Calculated properties

Compound  Symmetry  Functional  Lattice contribution to the thermal conductivity along a at 300 K (Boltzmann transport, r2SCAN functional) [W m-1 K-1]  b-axis κl at T = 300 K obtained by solving the BTE with the r²SCAN functional [W m-1 K-1]  c-axis lattice thermal conductivity at 300 K from the Boltzmann transport equation with r2SCAN [W m-1 K-1]  Λ50 at 300 K (phonon BTE, r2SCAN) [nm]  Lattice contribution to the thermal conductivity at 300 K (directional average, single isotope per element, r2SCAN + BTE) [W m-1 K-1]  Four-phonon (4ph) share of scattering among the phonons responsible for heat transport at 300 K from the Peierls–Boltzmann equation in r2SCAN [%]
δ1-lithium zinc phosphate  -  DFT (r2SCAN)  6.28  8.27  7.55  82.3  7.49  12.3
Al2(CN2)3  R-3c  DFT (r2SCAN)  12.59  12.59  18.84  28.8  14.69  14.8